DFT results

r2SCAN+rVV10 predicts that InGeTe3 [P-31m] (T = 600 K) has a frequency at 50% cumulative lattice thermal conductivity of 28 1/cm and a frequency at 90% cumulative lattice thermal conductivity of 56 1/cm.
r2SCAN gives Cu2TiS3 [C2/m] a single-axis rms displacement u_rms (Cu, 0 K) of 0.052 angstrom, a single-axis rms displacement u_rms (Ti, 0 K) of 0.045 angstrom and a single-axis rms displacement u_rms (S, 0 K) of 0.049 angstrom.
r2SCAN + spin-orbit coupling predicts that Ba5Bi2O2 [P4/mmm] (remark: The undoped crystal's own electrons and holes change the coefficient by 10 μV/K or more up to 10¹⁸ per cm³ at 300 K, up to 10¹⁹ at 600 K and up to 10¹⁹ at 900 K, and the second set's often at heavier doping and lower temperature too. Those values hang on the gap, and on giving electrons and holes the same relaxation time. r2SCAN usually makes a gap too narrow. HSE06 gives these bands a gap of 0.16 eV) has a 300 K intrinsic carrier concentration of 1.1e+18 cm⁻³, a 600 K intrinsic carrier concentration of 5.2e+18 cm⁻³ and a 900 K intrinsic carrier concentration of 1.4e+19 cm⁻³.
r2SCAN predicts that BaMg2F6 [P4/mmm] (at 300 K) has a frequency at 50% cumulative lattice thermal conductivity of 54 1/cm and a frequency at 90% cumulative lattice thermal conductivity of 292 1/cm.
r2SCAN gives Na3SrB5O10 [P-1] a highest polar LO phonon frequency of 1521 1/cm.
r2SCAN gives TmMoO4Cl [C2/m] an average on-site IFC (Tm) of 189 N/m, an average on-site IFC (Mo) of 971 N/m, an average on-site IFC (O) of 266 N/m and an average on-site IFC (Cl) of 73 N/m.
r2SCAN gives W [Pm-3n] an average linear thermal expansion coefficient at 100 K of 2.9 ppm/°C, an average linear thermal expansion coefficient at 200 K of 4.0 ppm/°C, an average linear thermal expansion coefficient at 300 K of 4.3 ppm/°C, an average linear thermal expansion coefficient at 400 K of 4.4 ppm/°C, an average linear thermal expansion coefficient at 500 K of 4.5 ppm/°C and an average linear thermal expansion coefficient at 700 K of 4.5 ppm/°C. When W (α, Im-3m) is measured, the linear thermal expansion coefficient is 4.6 10⁻⁶/K.
r2SCAN + spin-orbit coupling gives n-type carriers in Na3MgHP2O8 [P-1] an absolute Seebeck coefficient S(T = 600 K) at doping level N = 1e+18 cm⁻³ of -492 μV K⁻¹, an absolute Seebeck coefficient S(T = 600 K) at doping level N = 1e+19 cm⁻³ of -296 μV K⁻¹ and an absolute Seebeck coefficient S(T = 600 K) at doping level N = 1e+20 cm⁻³ of -122 μV K⁻¹.
r2SCAN gives Ni5Ga3 [Cmmm] a λep of 0.18, a proportion of the total e-ph coupling strength λ carried by the three lowest-lying branches of 24 %, a superconducting transition temperature of 0.00 K, an anisotropic superconducting transition temperature of 0.00 K, an electronic specific heat coefficient γ including electron-phonon enhancement of 10 mJ/(K² mol of formula units) and an electronic density of states N(EF) for both spin directions of 0.47 per eV per atom.
HSE06 + spin-orbit coupling predicts that n-type carriers in geikielite (MgTiO3) [R-3] has a maximum S²σ/τ at 300 K of 30 ×10¹⁰ W/(m K² s), a maximum S²σ/τ at 600 K of 37 ×10¹⁰ W/(m K² s) and a maximum S²σ/τ at 900 K of 38 ×10¹⁰ W/(m K² s).
r2SCAN predicts that La4FeOS6 [Cm] has an RMS atomic displacement (O, a axis, 298 K) of 0.092 angstrom, an rms displacement of O along the b axis at 298 K of 0.092 angstrom, an rms thermal displacement of O atoms parallel to c at 298 K of 0.096 angstrom, an RMS atomic displacement (S, a axis, 298 K) of 0.108 angstrom, an rms displacement of S along the b axis at 298 K of 0.106 angstrom and an rms thermal displacement of S atoms parallel to c at 298 K of 0.112 angstrom.
HSE06 + spin-orbit coupling gives electrons in CH4LiO3P [P21/c] an absolute Seebeck coefficient S(T = 600 K) at doping level N = 1e+18 cm⁻³ of -523 μV K⁻¹, an absolute Seebeck coefficient S(T = 600 K) at doping level N = 1e+19 cm⁻³ of -327 μV K⁻¹, an absolute Seebeck coefficient S(T = 600 K) at doping level N = 1e+20 cm⁻³ of -147 μV K⁻¹ and an absolute Seebeck coefficient S(T = 600 K) at doping level N = 1e+21 cm⁻³ of -27 μV K⁻¹.
r2SCAN predicts that Sr3MgPtO6 [R-3c] has a single-axis rms displacement u_rms (Sr, 0 K) of 0.038 angstrom, a single-axis rms displacement u_rms (Mg, 0 K) of 0.051 angstrom, a single-axis rms displacement u_rms (Pt, 0 K) of 0.025 angstrom and a single-axis rms displacement u_rms (O, 0 K) of 0.057 angstrom.
r2SCAN gives the V 2p photoelectron line of D88 V5Si3 (reference: vanadium, in space group 229) a binding energy relative to the Fermi level of 512.31 eV, a ΔBE of 0.21 eV, a ΔBE (initial-state contribution) of 0.46 eV and a core-hole screening contribution to the binding energy shift of -0.25 eV.
HSE06 + spin-orbit coupling predicts that MgAuO2 [Cmmm] has an a-axis electrical conductivity per relaxation time σ/τ of the undoped material at 300 K of 0.0045 ×10¹⁸ per Ω m s, an a-axis electrical conductivity per relaxation time σ/τ of the undoped material at 600 K of 0.40 ×10¹⁸ per Ω m s, an a-axis electrical conductivity per relaxation time σ/τ of the undoped material at 900 K of 2.0 ×10¹⁸ per Ω m s, an intrinsic electrical conductivity in the b direction divided by the relaxation time at 300 K of 0.0022 ×10¹⁸ per Ω m s, an intrinsic electrical conductivity in the b direction divided by the relaxation time at 600 K of 0.17 ×10¹⁸ per Ω m s and an intrinsic electrical conductivity in the b direction divided by the relaxation time at 900 K of 0.79 ×10¹⁸ per Ω m s.
r2SCAN+U predicts that CrTiTaO6 [P42nm] has an average on-site IFC (Cr) of 333 N/m, an average on-site IFC (Ti) of 297 N/m, an average on-site IFC (Ta) of 430 N/m and an average on-site IFC (O) of 230 N/m.
r2SCAN + spin-orbit coupling gives n-type carriers in HgTiO3 [R-3c] an absolute Seebeck coefficient S(T = 300 K) at doping level N = 1e+18 cm⁻³ of -406 μV K⁻¹, an absolute Seebeck coefficient S(T = 300 K) at doping level N = 1e+19 cm⁻³ of -216 μV K⁻¹, an absolute Seebeck coefficient S(T = 300 K) at doping level N = 1e+20 cm⁻³ of -72 μV K⁻¹ and an absolute Seebeck coefficient S(T = 300 K) at doping level N = 1e+21 cm⁻³ of -51 μV K⁻¹.
r2SCAN+U gives Ba2CaCuMn2F14 [C2/c] (T = 300 K) a median phonon mean free path for heat conduction of 15 nm, a v_median of heat-carrying phonons of 2.2 km s⁻¹ and a κ-weighted median phonon relaxation time of 6.2 ps.
r2SCAN + spin-orbit coupling gives holes in CoP3 [Im-3] (remark: The undoped crystal's own electrons and holes change the coefficient by 10 μV/K or more up to 10¹⁹ per cm³ at 300 K, up to 10¹⁹ at 600 K and up to 10²⁰ at 900 K, and the second set's often at heavier doping and lower temperature too. Those values hang on the overlap, and on giving electrons and holes the same relaxation time. r2SCAN can close a real gap. HSE06 gives these bands a gap of 0.17 eV) an absolute Seebeck coefficient S(T = 300 K) at doping level N = 1e+18 cm⁻³ of 0 μV K⁻¹, an absolute Seebeck coefficient S(T = 300 K) at doping level N = 1e+19 cm⁻³ of 23 μV K⁻¹ and an absolute Seebeck coefficient S(T = 300 K) at doping level N = 1e+20 cm⁻³ of 28 μV K⁻¹.
r2SCAN predicts that NiCr2S4 [C2/m] (remark: without LO-TO splitting) has a highest optical phonon frequency at Γ of 379 1/cm.
HSE06 + spin-orbit coupling gives free holes in MgBeSi2P4 [I-4] an absolute Seebeck coefficient S(T = 900 K) at doping level N = 1e+18 cm⁻³ of 759 μV K⁻¹, an absolute Seebeck coefficient S(T = 900 K) at doping level N = 1e+19 cm⁻³ of 560 μV K⁻¹, an absolute Seebeck coefficient S(T = 900 K) at doping level N = 1e+20 cm⁻³ of 364 μV K⁻¹ and an absolute Seebeck coefficient S(T = 900 K) at doping level N = 1e+21 cm⁻³ of 180 μV K⁻¹.
r2SCAN predicts that In6WO12 [R-3] has a single-axis rms displacement u_rms (In, 0 K) of 0.034 angstrom, a single-axis rms displacement u_rms (W, 0 K) of 0.027 angstrom and a single-axis rms displacement u_rms (O, 0 K) of 0.056 angstrom.
HSE06 + spin-orbit coupling predicts that holes in Ag2AlF5 [Immm] (remark: The holes are so heavy that they may hop rather than move in bands, which the calculation assumes) has an absolute Seebeck coefficient S(T = 300 K) at doping level N = 1e+18 cm⁻³ of 736 μV K⁻¹, an absolute Seebeck coefficient S(T = 300 K) at doping level N = 1e+19 cm⁻³ of 538 μV K⁻¹, an absolute Seebeck coefficient S(T = 300 K) at doping level N = 1e+20 cm⁻³ of 342 μV K⁻¹ and an absolute Seebeck coefficient S(T = 300 K) at doping level N = 1e+21 cm⁻³ of 164 μV K⁻¹.
r2SCAN + spin-orbit coupling predicts that α-Na2S2 [P-62m] (remark: The undoped crystal's own electrons and holes change the coefficient by 10 μV/K or more up to 10¹⁸ per cm³ at 900 K, and the second set's often at heavier doping and lower temperature too. Those values hang on the gap, and on giving electrons and holes the same relaxation time. r2SCAN usually makes a gap too narrow. HSE06 gives these bands a gap of 1.89 eV) has a thermopower of the undoped material at 600 K assuming DOS-proportional scattering of -793 μV K⁻¹ and a thermopower of the undoped material at 900 K assuming DOS-proportional scattering of -568 μV K⁻¹.
r2SCAN gives AgCdGaTe3 [Cm] a temperature coefficient of the valence band edge at 300 K (fixed lattice) of -0.01 meV/K, a fixed-lattice zero-point renormalisation of the valence band edge of 10 meV and a VB edge energy shift ΔEv at 300 K excluding lattice expansion of 5 meV.
r2SCAN gives BaGeTeO6 [P-6c2] (T = 300 K) a median phonon mean free path for heat conduction of 36 nm, a v_median of heat-carrying phonons of 2.7 km s⁻¹ and a κ-weighted median phonon relaxation time of 16 ps.
r2SCAN+rVV10 gives orthorhombic SiP2 [Pnma] a highest lattice vibrational frequency of 544 1/cm, a DOS-weighted average phonon frequency ωav of 316 1/cm, a Debye temperature θD from the average phonon frequency of 606 K, a largest phonon band gap of 46 1/cm, a vibrational zero-point energy of 58.7 meV atom⁻¹ and a constant-volume specific heat (Cv, 298 K) of 0.671 J g⁻¹ K⁻¹.
r2SCAN+U predicts that Ba4FeTaO8 [Cmmm] (T = 300 K) has a phonon frequency below which 50% of the heat is carried for a grain size of 100 nm of 65 1/cm and a phonon frequency below which 90% of the heat is carried for a grain size of 100 nm of 270 1/cm.
r2SCAN+rVV10 gives MgCd2Se2S [Cmc21] a vibrational free energy F_vib at T = 50 K of 29 meV atom⁻¹, a vibrational free energy F_vib at T = 100 K of 24 meV atom⁻¹, a vibrational free energy F_vib at T = 200 K of 1 meV atom⁻¹, a vibrational free energy F_vib at T = 298 K of -32 meV atom⁻¹, a vibrational free energy F_vib at T = 600 K of -178 meV atom⁻¹ and a vibrational free energy F_vib at T = 1000 K of -430 meV atom⁻¹.
r2SCAN+U and HSE06 gives BaMn2V2O8 [R-3] a static dielectric constant ε0 of 12.
r2SCAN gives Sr4GaTaO8 [Cmmm] (remark: without LO-TO splitting) a highest optical phonon frequency at Γ of 851 1/cm.
HSE06 gives BaMnO3 [P6_3cm] an electronic part of the relative permittivity (εel) of 4.52, an optical index n of 2.13, a birefringence of 0.494, an optical reflectivity at photon energies below Eg of 0.130 and an αel of 8.89 Å³ per formula unit.